{"formula": "InGa₂P₃", "sg": "I-4m2, no. 119", "case": "external pressure of 4 GPa", "xc": "r2SCAN", "calculated smallest direct gap [eV]": 1.776}